Relaxed structures from a DFT study of a Si vacancy near the interface of HfO2/SiO2 on Si(110)

They can include metastable forms and reference structures, such as a clean host or a free molecule. Learned potentials proposed many of the starting structures, and made any amorphous part.

A periodic cell (H4Hf34O130Si121, charge -3, net moment 1 μB), relaxed in r2SCAN:
289
Lattice="10.8885 0 0 0 11.549 0 -0.6497 0.8591 35.8661" pbc="T T T"
Si 2.443 5.859 0.21
Si 8.066 6.006 0.349
Si 6.766 7.988 0.338
Si 2.588 9.875 0.284
Si 6.802 3.97 0.421
Si 1.215 7.918 0.354
Si 7.959 10.056 0.409
Si 2.638 2.139 0.527
Si 1.277 0.231 0.648
Si 6.542 0.395 0.573
Si 8.152 2.062 0.599
Si 1.155 3.944 0.591
Si 3.974 5.966 2.136
Si 5.399 4.064 2.345
Si 9.394 5.981 2.333
Si 5.354 7.916 2.255
Si 10.782 7.92 2.338
Si 3.928 9.807 2.268
Si 9.386 9.865 2.346
Si 3.971 2.175 2.44
Si 5.232 0.208 2.454
Si 9.489 2.097 2.501
Si 10.755 4.056 2.51
Si 10.833 0.175 2.575
Si 2.658 5.983 4.188
Si 6.674 7.898 4.235
Si 6.689 0.181 4.31
Si 2.597 2.144 4.346
Si 6.717 4.061 4.301
Si 8.06 5.993 4.27
Si 1.247 7.891 4.274
Si 2.622 9.801 4.261
Si 8.06 9.814 4.302
Si 8.05 2.105 4.355
Si 1.266 4.083 4.378
Si 1.286 0.18 4.479
Si 5.35 0.187 6.236
Si 3.99 2.119 6.231
Si 5.362 4.031 6.225
Si 3.994 5.97 6.179
Si 9.41 5.979 6.2
Si -0.104 7.894 6.213
Si 5.355 7.903 6.183
Si 3.986 9.808 6.191
Si 9.435 2.094 6.287
Si 10.767 4.051 6.288
Si 9.423 9.826 6.254
Si -0.068 0.18 6.428
Si 2.604 2.086 8.127
Si 6.737 3.984 8.149
Si 2.59 5.951 8.111
Si 8.016 5.963 8.092
Si 1.257 7.907 8.131
Si 6.712 7.921 8.111
Si 2.61 9.841 8.109
Si 1.243 4.018 8.211
Si 8.135 9.84 8.239
Si 6.718 11.734 8.163
Si 8.16 2.059 8.273
Si 1.245 11.733 8.443
Si 9.426 5.969 9.947
Si 5.321 4 10.028
Si 3.947 5.914 10.049
Si -0.165 7.909 10.015
Si 5.264 7.869 9.969
Si 5.28 11.736 10.035
Si 3.9 2.124 10.073
Si -0.17 4.04 10.127
Si 3.921 9.802 10.062
Si 9.633 1.946 10.21
Si 9.581 9.97 10.174
Si 0.446 11.748 10.946
Si 2.176 1.996 11.721
Si 6.825 3.985 11.836
Si 8.071 5.949 11.827
Si 6.698 7.835 11.79
Si 2.296 9.957 11.796
Si 1.278 7.844 11.852
Si 8.012 9.773 11.942
Si 6.662 11.737 11.929
Si 8.093 2.046 11.99
Si 2.561 5.919 11.995
Si 1.087 4.042 12.122
Si -0.23 11.687 13.395
Si 3.663 2.255 13.492
Si 5.269 4 13.496
Si 5.039 0.376 13.607
Si 5.302 7.994 13.62
Si 3.921 9.88 13.575
Si -0.083 7.763 13.726
Si 4.053 5.959 13.81
Si 9.306 5.956 13.798
Si 9.456 9.658 13.795
Si 9.219 1.875 14.057
Si 10.482 3.95 14.109
O 1.166 11.839 14.376
H 5.61 0.57 14.949
H 8.337 6.179 14.912
O 6.255 8.416 14.899
O 3.125 2.718 15.042
O 5.509 3.788 15.168
O 0.789 7.773 15.166
O 3.679 9.535 15.211
O 3.453 5.409 15.29
O 8.742 9.267 15.261
O 8.239 1.487 15.366
O 0.271 4.186 15.641
Si 3.984 3.92 15.796
Si 7.247 9.213 15.873
Si 1.233 11.569 15.961
O 6.869 10.778 16.097
O 0.395 10.2 16.21
Si 0.837 8.669 16.492
Si 7.64 0.581 16.573
O 2.693 11.367 16.641
Si 3.364 9.89 16.735
O 0.573 1.189 16.83
Si -0.1 4.451 17.172
O 2.304 8.731 17.179
O 7.131 8.429 17.277
O 3.936 3.806 17.395
O 9.432 5.332 17.36
O 6.563 1.42 17.471
O -0.162 8.125 17.621
O 8.83 11.653 17.58
O 4.449 9.907 17.949
O 10.463 3.114 18.024
O 1.09 5.218 17.97
Si 0.532 1.851 18.285
O 7.058 5.842 18.598
Si 8.646 5.712 18.695
O 1.96 2.249 18.972
Si 6.516 1.774 19.053
O 8.979 7.288 19.146
Hf 6.842 7.895 19.106
Si 10.465 7.995 19.185
O 7.324 3.128 19.341
Hf 3.688 3.601 19.34
Hf 9.144 11.113 19.424
O -0.044 0.905 19.513
O 4.744 7.869 19.55
Si 4.188 9.449 19.505
Si 1.281 5.531 19.566
O 5.009 2.005 19.656
O 2.861 5.554 19.84
O 7.75 9.579 19.75
O 7.287 0.574 19.881
O 0.609 6.985 19.898
O 10.382 9.41 19.969
O 2.708 9.757 20.034
O 8.981 4.959 20.092
O 5.029 4.756 20.441
O 0.583 4.386 20.468
O 5.231 10.09 20.561
Hf 6.977 4.499 20.72
Hf 1.627 1.43 21.013
O 6.667 6.685 20.974
O 3.014 2.896 21.147
Hf 4.434 6.598 21.308
Hf 6.899 10.709 21.456
O 9.026 11.277 21.479
O 3.169 11.951 21.673
Hf 10.092 4.676 21.901
O 3.043 7.945 21.936
Hf 2.463 9.97 22.043
O 0.702 11.178 21.953
O 6.351 3.049 22.073
O 9.531 7.385 22.061
Hf 4.546 2.034 22.179
Hf 9.958 9.401 22.176
O 8.057 4.995 22.54
O 7.78 9.164 22.485
O 5.778 11.924 22.535
O 9.457 2.857 22.628
O 1.03 2.111 22.809
O 3.374 5.602 22.756
Hf 7.694 7.105 22.761
O 0.914 8.77 22.898
O 0.513 5.54 23.001
O 5.57 7.417 23.051
Hf 10.148 0.858 23.194
Hf 1.771 6.992 23.41
Hf 7.59 2.905 23.707
O 3.757 10.01 23.685
O 3.649 3.038 23.788
O 9.745 10.465 23.845
O 8.27 0.999 23.937
O 5.926 4.762 24.441
Hf 3.964 4.919 24.53
Hf 4.9 11.696 24.461
Hf 4.897 8.524 24.562
O 6.292 10.108 24.58
O 6 1.915 24.701
Hf 1.868 2.348 24.726
O 8.301 6.783 24.735
O 3.302 7.153 24.805
O 0.157 1.142 25
O 3.077 0.815 25.255
O 2.004 4.346 25.296
O 0.637 6.859 25.357
Hf 8.25 10.593 25.362
O 7.906 3.546 25.614
Hf 7.117 5.478 25.979
O 5.836 7.124 25.987
O 9.708 9.29 26.018
Hf 9.755 7.403 26.099
O 8.839 12.057 26.497
O 4.468 9.28 26.558
O 5.236 11.874 26.584
Hf 6.368 2.369 26.673
O 3.841 5.471 26.663
Hf 1.692 5.725 26.798
O 1.549 2.088 26.881
O 7.343 9.868 27.04
Hf -0.149 12.095 27.038
O 4.344 2.613 27.178
O 8.546 6.186 27.317
Hf 3.216 0.834 27.366
O 6.179 4.312 27.366
Hf 4.425 7.39 27.431
O 1.702 10.867 27.369
O 0.093 4.701 27.569
O 2.413 7.606 27.598
Hf 5.686 10.252 27.846
O -0.156 7.45 27.979
Hf 1.087 9.079 28.259
Hf 4.359 4.232 28.407
O 6.807 1.728 28.472
O -0.464 1.78 28.491
O 2.417 4.597 28.48
O 10.362 10.484 28.499
Hf 1 3.074 28.69
O 5.325 8.557 28.915
Hf 9.735 5.724 28.958
O 4.881 6.109 29.012
O 4.269 11.479 28.98
O 2.592 1.866 29.261
O 8.024 11.365 29.625
O 8.218 4.679 29.728
Si 9.473 10.69 29.845
Si 7.289 1.228 29.918
O 0.16 4.386 30.125
O 1.694 8.999 30.08
O 4.639 3.339 30.322
O 9.139 9.238 30.377
Hf 4.074 1.173 30.556
O 8.317 2.243 30.625
O 9.717 6.799 30.634
Hf 5.333 7.268 30.611
O 6.007 0.972 30.863
O -0.515 11.52 30.897
Si 8.148 3.794 31.069
O 7.193 7.573 31.066
Si 8.757 7.939 31.229
O 3.964 8.442 31.359
Si 2.369 8.524 31.491
O 0.402 2.353 31.623
Si 0.032 3.94 31.693
Si 5.163 4.089 31.719
O 4.802 5.64 31.694
O 6.764 3.949 31.878
O 1.787 7.072 31.916
Si -0.235 0.94 32.142
O 9.37 4.131 32.108
O 3.289 11.803 32.11
O 1.102 4.682 32.65
O 1.978 9.549 32.667
O 8.99 8.345 32.781
O 4.434 3.157 32.853
O 9.3 1.171 32.988
Si 2.28 11.064 33.143
O 0.866 11.836 33.109
Si 1.293 6.215 33.187
O -0.18 6.631 33.668
Si 9.595 7.695 34.113
Si 4.401 3.084 34.488
O 2.283 6.418 34.474
Si 9.007 1.177 34.574
O 2.755 10.976 34.702
O 8.444 6.902 34.92
O 8.22 11.351 34.948
O 5.099 1.715 35.029
O 8.198 2.522 34.993
O 2.858 3.075 34.974
O 5.167 4.429 34.999
O -0.591 8.841 35.016
H 5.223 8.821 35.003
O -0.466 1.25 35.309
H -0.433 4.627 35.311

A periodic cell (H4Hf34O130Si121, charge -2), relaxed in r2SCAN:
289
Lattice="10.8885 0 0 0 11.549 0 -0.6497 0.8591 35.8661" pbc="T T T"
Si 2.353 5.855 0.222
Si 7.974 6.001 0.329
Si 6.659 7.976 0.322
Si 2.506 9.863 0.298
Si 6.711 3.961 0.401
Si 1.128 7.911 0.359
Si 7.856 10.041 0.382
Si 2.543 2.136 0.509
Si 1.19 0.221 0.635
Si 6.445 0.379 0.565
Si 8.058 2.046 0.564
Si 1.057 3.94 0.581
Si 3.87 5.962 2.139
Si 5.249 7.91 2.248
Si 5.297 4.062 2.328
Si 9.28 5.979 2.329
Si 10.668 7.92 2.329
Si 3.825 9.803 2.291
Si 9.275 9.862 2.319
Si 5.127 0.208 2.448
Si 3.864 2.175 2.437
Si 9.381 2.093 2.47
Si 10.642 4.052 2.493
Si 10.726 0.171 2.55
Si 2.524 5.985 4.174
Si 6.554 7.899 4.233
Si 6.573 0.183 4.306
Si 7.93 2.11 4.316
Si 6.595 4.062 4.293
Si 7.942 5.994 4.273
Si 1.121 7.894 4.27
Si 2.502 9.8 4.283
Si 7.94 9.813 4.269
Si 2.477 2.151 4.35
Si 1.137 4.086 4.369
Si 1.17 0.184 4.454
Si 5.212 0.196 6.224
Si 9.298 2.117 6.248
Si 5.213 4.051 6.206
Si 3.849 5.977 6.155
Si 9.279 5.987 6.217
Si 5.208 7.899 6.171
Si 10.668 7.895 6.218
Si 3.852 9.821 6.23
Si 9.289 9.819 6.219
Si 3.852 2.123 6.256
Si 10.649 4.063 6.288
Si 10.667 0.191 6.37
Si 6.555 4.031 8.14
Si 2.505 5.958 8.122
Si 7.893 5.985 8.127
Si 1.164 7.907 8.13
Si 6.52 7.911 8.114
Si 7.908 9.815 8.136
Si 6.547 0.201 8.158
Si 2.49 2.097 8.194
Si 7.936 2.121 8.17
Si 1.148 4.035 8.201
Si 2.498 9.845 8.191
Si 1.102 11.737 8.353
Si 9.373 5.99 9.953
Si 5.123 7.921 10.026
Si 10.682 7.931 10.031
Si 9.307 9.855 10.03
Si 9.365 2.083 10.055
Si 5.199 3.982 10.076
Si 10.668 4.055 10.125
Si 3.865 5.926 10.072
Si 5.168 11.749 10.082
Si 3.736 2.095 10.192
Si 3.743 9.868 10.214
Si 10.682 11.721 10.379
Si 6.806 4.001 11.82
Si 8.031 5.974 11.83
Si 6.664 7.86 11.769
Si 1.219 7.873 11.912
Si 6.629 11.756 11.926
Si 2.129 2.029 12.028
Si 8.072 2.053 11.991
Si 2.508 5.955 12.012
Si 7.985 9.793 11.965
Si 1.024 4.084 12.154
Si 2.262 9.974 12.177
Si 0.554 11.758 12.91
Si 5.328 4.099 13.527
Si 3.753 2.361 13.613
Si 5.086 0.442 13.665
Si 5.392 8.015 13.666
Si 9.62 9.762 13.701
Si 4.049 9.89 13.734
Si 4.059 6.031 13.81
Si 9.22 5.96 13.84
Si -0.153 7.737 13.76
Si 9.501 1.767 13.879
Si 10.426 3.974 14.106
O 1.429 0.388 14.432
H 5.784 0.702 14.938
H 8.229 6.171 14.936
O 6.433 8.354 14.908
O 8.552 1.246 15.229
O 3.273 2.804 15.186
O 5.637 3.971 15.201
O 0.77 7.756 15.184
O 8.848 9.454 15.2
O 3.508 5.512 15.325
O 3.904 9.574 15.38
O 0.271 4.207 15.625
Si 4.116 4.061 15.83
Si 7.38 9.254 15.839
Si 1.33 11.6 15.976
O 0.482 10.226 16.142
O 6.905 10.789 16.121
Si 7.794 0.554 16.495
Si 0.875 8.699 16.472
O 0.603 1.191 16.846
Si 3.418 9.909 16.849
O 2.732 11.373 16.784
Si -0.062 4.473 17.157
O 2.333 8.736 17.198
O 7.296 8.489 17.278
O 6.762 1.484 17.41
O 4.109 3.967 17.436
O 9.493 5.386 17.378
O -0.149 8.216 17.62
O 8.909 11.608 17.592
O 10.497 3.143 18.026
O 1.149 5.22 17.962
O 4.502 9.924 18.068
Si 0.566 1.877 18.278
O 7.106 5.872 18.621
Si 8.699 5.75 18.705
Si 6.608 1.816 18.997
O 2.002 2.283 18.957
Hf 6.901 7.94 19.073
O 9.016 7.329 19.169
Si 10.5 8.045 19.175
O 7.38 3.177 19.328
Hf 3.683 3.703 19.299
Hf 9.181 11.138 19.439
O -0.009 0.949 19.535
Si 1.312 5.573 19.552
O 4.816 7.905 19.63
Si 4.237 9.473 19.608
O 5.081 2.057 19.654
O 2.897 5.601 19.834
O 7.737 9.621 19.829
O 7.315 0.612 19.886
O 0.648 7.028 19.874
O 10.399 9.445 19.99
O 9.037 4.994 20.101
O 2.741 9.763 20.108
O 0.632 4.426 20.465
O 5.054 4.743 20.5
Hf 7.036 4.544 20.711
O 5.233 10.141 20.697
Hf 1.65 1.44 21.006
O 6.718 6.701 20.991
O 3.032 2.928 21.102
Hf 4.515 6.618 21.351
Hf 6.942 10.754 21.513
O 9.065 11.309 21.505
O 3.217 12.007 21.725
Hf 4.641 2.081 21.903
Hf 10.14 4.67 21.905
O 6.435 3.039 22.042
O 3.115 7.946 22.002
O 0.754 11.187 21.964
O 9.578 7.429 22.083
Hf 2.514 9.982 22.102
Hf 10.013 9.421 22.196
O 8.108 5.016 22.533
O 7.809 9.206 22.536
O 5.705 11.996 22.592
O 9.487 2.872 22.657
O 1.052 2.135 22.783
O 3.437 5.567 22.781
Hf 7.748 7.122 22.773
O 0.97 8.774 22.927
O 0.556 5.548 22.997
O 5.627 7.399 23.082
Hf 10.164 0.867 23.186
Hf 1.821 6.982 23.433
O 3.797 2.854 23.679
Hf 7.622 2.915 23.728
O 3.82 10.022 23.723
O 8.279 0.989 23.896
O 9.799 10.478 23.865
O 6.005 4.679 24.424
Hf 4.038 4.788 24.489
Hf 5.005 11.68 24.539
Hf 4.901 8.489 24.586
O 6.315 10.126 24.619
Hf 1.927 2.265 24.697
O 8.344 6.759 24.742
O 6.085 1.874 24.781
O 3.343 7.136 24.832
O 0.213 1.123 24.982
O 3.155 0.756 25.236
O 2.1 4.246 25.234
O 0.689 6.8 25.365
Hf 8.304 10.548 25.387
O 7.984 3.526 25.635
Hf 7.166 5.455 25.988
O 5.877 7.083 25.986
O 9.758 9.244 26.009
Hf 9.808 7.355 26.114
O 8.886 12.034 26.481
O 3.905 5.396 26.619
O 4.514 9.234 26.575
O 5.285 11.804 26.616
Hf 6.473 2.344 26.722
Hf 1.769 5.651 26.765
O 1.61 2.038 26.865
Hf -0.09 12.062 27.034
O 7.387 9.821 27.052
O 4.419 2.557 27.174
O 8.592 6.136 27.315
Hf 3.268 0.789 27.389
O 6.244 4.277 27.381
Hf 4.452 7.333 27.427
O 1.744 10.83 27.363
O 0.156 4.674 27.557
O 2.436 7.526 27.596
Hf 5.736 10.196 27.889
O -0.152 7.438 28
Hf 1.114 9.036 28.262
Hf 4.416 4.172 28.407
O 2.475 4.539 28.45
O 6.822 1.658 28.515
O -0.424 1.757 28.467
O -0.491 10.466 28.492
Hf 1.044 3.042 28.688
O 5.336 8.5 28.918
Hf 9.773 5.676 28.971
O 4.902 6.057 29.003
O 4.301 11.431 29
O 2.626 1.816 29.252
O 8.029 11.292 29.645
O 8.252 4.614 29.71
Si 9.5 10.642 29.842
Si 7.302 1.158 29.962
O 0.196 4.335 30.125
O 1.718 8.961 30.077
O 4.66 3.283 30.316
O 9.199 9.171 30.341
Hf 4.089 1.127 30.587
O 8.333 2.187 30.636
O 9.725 6.737 30.645
Hf 5.337 7.216 30.617
O 6.019 0.907 30.906
O -0.511 11.489 30.896
O 7.206 7.535 31.015
Si 8.158 3.744 31.063
Si 8.767 7.896 31.211
O 3.967 8.389 31.364
Si 2.373 8.487 31.503
O 0.4 2.312 31.646
Si 0.04 3.9 31.702
Si 5.165 4.038 31.72
O 4.806 5.589 31.686
O 6.768 3.901 31.863
O 1.763 7.048 31.925
O 9.374 4.096 32.097
O 3.268 11.782 32.132
Si -0.256 0.903 32.156
O 1.086 4.664 32.663
O 1.984 9.522 32.668
O 4.4 3.115 32.835
O 8.954 8.32 32.76
O 9.26 1.127 32.973
O 0.835 11.79 33.127
Si 1.248 6.202 33.2
Si 2.258 11.035 33.166
O -0.236 6.61 33.658
Si 9.537 7.675 34.107
Si 4.317 3.067 34.477
O 2.221 6.42 34.494
Si 8.921 1.15 34.553
O 2.709 10.946 34.728
O 8.372 6.899 34.911
O 8.119 11.331 34.919
O 4.999 1.695 35.021
O 8.104 2.496 34.957
O 2.771 3.072 34.955
O 5.08 4.417 34.973
H 5.112 8.806 34.99
O 10.233 8.831 35
O -0.558 1.226 35.299
H -0.528 4.629 35.298

A periodic cell (H4Hf34O130Si121, charge -2), relaxed in r2SCAN:
289
Lattice="10.8885 0 0 0 11.549 0 -0.6497 0.8591 35.8661" pbc="T T T"
Si 2.395 5.77 0.207
Si 8.021 5.903 0.301
Si 6.7 7.87 0.292
Si 2.547 9.78 0.278
Si 7.895 9.94 0.339
Si 6.754 3.867 0.374
Si 1.176 7.826 0.351
Si 6.481 0.28 0.519
Si 2.583 2.04 0.477
Si 1.222 0.13 0.6
Si 8.09 1.95 0.552
Si 1.103 3.848 0.553
Si 3.913 5.85 2.123
Si 5.295 7.794 2.22
Si 5.341 3.952 2.298
Si 9.333 5.864 2.299
Si 10.718 7.806 2.314
Si 3.877 9.689 2.256
Si 9.319 9.744 2.274
Si 5.17 0.098 2.401
Si 3.907 2.066 2.403
Si 10.761 0.06 2.5
Si 9.423 1.985 2.452
Si 10.693 3.938 2.472
Si 2.576 5.853 4.164
Si 7.998 5.863 4.244
Si 1.176 7.762 4.249
Si 6.606 7.764 4.201
Si 2.555 9.667 4.242
Si 7.984 9.685 4.22
Si 2.534 2.027 4.322
Si 7.976 1.991 4.297
Si 6.642 3.941 4.261
Si 6.623 11.61 4.251
Si 1.189 3.954 4.352
Si 1.227 11.607 4.377
Si 5.265 7.741 6.143
Si 3.904 1.991 6.235
Si 9.348 1.985 6.23
Si 5.274 3.909 6.179
Si 3.897 5.827 6.154
Si 9.34 5.838 6.188
Si 10.719 7.747 6.189
Si 3.921 9.671 6.175
Si 9.344 9.669 6.159
Si 5.264 11.611 6.162
Si 10.713 3.92 6.283
Si 10.713 11.602 6.26
Si 6.605 3.883 8.123
Si 2.551 5.807 8.136
Si 7.976 5.804 8.107
Si 1.206 7.747 8.105
Si 6.586 7.717 8.085
Si 7.946 9.644 8.06
Si 2.551 9.673 8.112
Si 6.603 11.587 8.083
Si 2.605 1.975 8.217
Si 7.984 1.961 8.159
Si 1.205 3.87 8.213
Si 1.221 11.613 8.155
Si 9.345 9.663 9.938
Si 5.171 11.655 9.94
Si 5.208 3.799 10.028
Si 9.432 5.796 9.968
Si -0.159 7.742 10.015
Si 5.189 7.735 10.002
Si -0.167 11.549 10.041
Si 9.382 1.926 10.08
Si 3.871 5.75 10.123
Si 3.863 9.69 10.081
Si -0.148 3.845 10.171
Si 3.737 1.945 10.296
Si 6.816 3.881 11.76
Si 8.05 5.859 11.821
Si 6.732 7.78 11.76
Si 6.614 11.657 11.75
Si 8.02 9.771 11.864
Si 8.062 1.927 12.022
Si 1.176 7.621 11.967
Si 2.428 9.612 12.016
Si 2.48 5.678 12.115
Si 0.693 11.207 12.193
Si 0.904 3.797 12.33
Si 1.723 1.665 13.023
Si 5.391 4.001 13.523
Si 5.118 11.81 13.519
Si 9.601 10.045 13.627
Si 3.858 2.213 13.719
Si 5.457 7.922 13.668
Si 4.065 9.748 13.714
Si 10.616 7.853 13.795
Si 4.11 5.909 13.852
Si 9.15 5.966 13.879
Si 9.104 1.563 14.189
Si 10.221 3.871 14.178
H 5.947 0.357 14.718
O 1.264 1.323 14.651
H 8.084 6.208 14.899
O 6.487 8.396 14.879
O 8.797 9.724 15.134
O 5.798 3.926 15.183
O 3.552 2.663 15.346
O 0.586 7.866 15.265
O 3.642 5.397 15.395
O 3.863 9.491 15.366
O 7.977 1.542 15.457
O 0.208 4.152 15.625
O 0.638 10.464 15.6
Si 7.379 9.338 15.831
Si 4.323 3.981 15.924
Si 1.347 11.908 15.902
O 6.756 10.78 16.269
Si 0.741 9.029 16.354
O 2.825 11.562 16.502
Si 7.467 0.63 16.681
Si 3.359 10.055 16.768
O 0.546 0.957 17.163
Si -0.031 4.49 17.155
O 7.359 8.516 17.243
O 2.14 9.045 17.184
O 9.598 5.495 17.416
O 4.289 3.953 17.539
O 10.517 8.882 17.541
O 6.359 1.418 17.598
O 8.698 11.812 17.697
O 1.259 5.174 17.902
O 10.478 3.179 18.033
O 4.383 10.054 18.04
Si 0.498 1.919 18.416
O 7.135 5.969 18.577
Si 8.727 5.857 18.7
O 1.945 2.349 19.046
Hf 6.889 8.019 19.04
Si 10.46 8.305 19.032
Si 6.445 1.862 19.142
O 9.058 7.444 19.118
O 7.265 3.222 19.324
Hf 3.603 3.806 19.352
Si 1.334 5.788 19.427
O 0.745 7.3 19.463
Hf 9.099 11.261 19.506
O 4.805 8.029 19.596
Si 4.19 9.588 19.589
O -0.118 1.097 19.714
O 4.954 2.127 19.819
O 2.905 5.765 19.796
O 7.679 9.714 19.816
O 7.23 0.709 20.033
O 10.342 9.569 20.044
O 8.976 5.067 20.091
O 2.704 9.867 20.134
O 0.574 4.799 20.436
O 5.011 4.832 20.506
Hf 6.996 4.615 20.694
O 5.183 10.253 20.686
O 6.692 6.783 20.96
Hf 1.629 1.504 21.092
O 2.968 3.039 21.178
Hf 4.489 6.711 21.332
Hf 6.882 10.801 21.562
O 9.007 11.359 21.561
O 3.193 0.533 21.814
Hf 10.103 4.865 21.919
Hf 4.593 2.17 21.972
O 3.083 8.018 21.995
O 0.731 11.244 22.013
O 6.394 3.126 22.052
O 9.581 7.394 22.067
Hf 2.492 10.047 22.134
Hf 9.988 9.457 22.208
O 8.051 5.087 22.532
O 7.827 9.219 22.513
O 9.483 2.996 22.646
O 5.678 12.068 22.624
O 1.026 2.2 22.847
O 3.441 5.649 22.785
Hf 7.716 7.169 22.771
O 0.94 8.817 22.943
O 0.572 5.588 23.059
O 5.613 7.483 23.073
Hf 10.134 0.945 23.211
Hf 1.822 7.038 23.457
O 3.757 2.947 23.74
Hf 7.616 3.01 23.712
O 3.815 10.067 23.75
O 8.271 1.099 23.919
O 9.764 10.534 23.873
O 5.989 4.758 24.434
Hf 4.022 4.874 24.512
Hf 4.906 8.545 24.609
O 6.335 10.177 24.599
Hf 5.01 11.735 24.567
Hf 1.918 2.327 24.747
O 8.34 6.826 24.743
O 6.058 1.95 24.781
O 3.353 7.192 24.841
O 0.199 1.164 25.012
O 3.163 0.806 25.261
O 2.084 4.312 25.28
O 0.699 6.859 25.386
Hf 8.312 10.574 25.414
O 7.978 3.593 25.632
Hf 7.164 5.511 25.994
O 5.875 7.137 25.997
O 9.797 9.296 26.026
Hf 9.812 7.403 26.118
O 8.876 12.062 26.505
O 3.896 5.455 26.644
O 4.529 9.289 26.603
O 5.327 11.845 26.634
Hf 6.477 2.398 26.718
Hf 1.752 5.7 26.806
O 1.616 2.067 26.89
O 7.396 9.801 27.049
Hf -0.088 12.081 27.045
O 4.421 2.59 27.189
O 8.595 6.182 27.321
Hf 3.282 0.82 27.409
O 6.235 4.331 27.378
O 1.749 10.865 27.385
Hf 4.464 7.379 27.452
O 0.15 4.683 27.571
O 2.455 7.579 27.61
Hf 5.767 10.227 27.916
O -0.119 7.436 27.992
Hf 1.12 9.062 28.265
Hf 4.413 4.208 28.411
O 6.837 1.739 28.522
O -0.415 1.766 28.485
O 2.471 4.569 28.474
O -0.504 10.46 28.486
Hf 1.049 3.056 28.709
O 5.37 8.531 28.943
Hf 9.773 5.69 28.969
O 4.902 6.09 29.021
O 4.322 11.462 29.01
O 2.637 1.834 29.272
O 8.023 11.329 29.6
O 8.257 4.635 29.725
Si 9.477 10.646 29.826
Si 7.314 1.199 29.952
O 0.194 4.352 30.13
O 1.71 8.96 30.082
O 4.682 3.308 30.304
O 9.118 9.193 30.338
Hf 4.108 1.15 30.605
O 8.356 2.205 30.644
O 9.744 6.771 30.628
Hf 5.343 7.221 30.642
O 6.039 0.934 30.903
O -0.509 11.47 30.875
Si 8.173 3.759 31.075
O 7.211 7.505 31.064
Si 8.767 7.9 31.218
O 3.97 8.4 31.366
Si 2.374 8.474 31.498
O 0.398 2.302 31.611
Si 0.051 3.892 31.699
Si 5.18 4.04 31.719
O 4.808 5.588 31.708
O 6.783 3.912 31.875
O 1.793 7.019 31.91
Si -0.238 0.886 32.129
O 9.391 4.104 32.11
O 3.302 11.746 32.122
O 1.125 4.627 32.65
O 1.969 9.498 32.665
O 4.422 3.062 32.799
O 8.999 8.311 32.763
O 9.277 1.088 32.947
Si 2.278 11.009 33.149
O 0.87 11.79 33.09
Si 1.29 6.165 33.184
O -0.195 6.571 33.639
Si 9.572 7.625 34.096
Si 4.357 2.982 34.443
Si 8.951 1.069 34.528
O 2.267 6.363 34.475
O 2.735 10.902 34.707
O 8.146 2.414 34.948
O 2.813 2.974 34.924
O 5.122 4.329 34.944
O 8.408 6.823 34.874
O 8.149 11.245 34.874
O 5.051 1.608 34.968
H 5.149 8.687 34.963
O -0.626 8.764 35.012
O -0.521 1.122 35.26
H -0.489 4.546 35.273
